First-principles data

Crystal, Space group, System, Functional, Result
ordered Zr0.4Ti0.6N, "Immm, #71", -, r²SCAN, average volume per atom 10.6 A^3/atom
BeCd3S4, "I-42m, #121", "(100) surface, thickness t = 11.2 Å", HSE, theoretical min. direct gap 1.720 eV
ordered Cd0.2Hg0.8Te, "Imm2, #44", "(010) surface, thickness t = 11.5 Å", HLE16, E_vac − E_CBM 5.25 eV
MgSc2Au4In, R-3m, "(11-20) surface, 4.7 Å film", GGA-PBEsol, DOS within ~0.2 eV of EF 0.679 states/eV per atom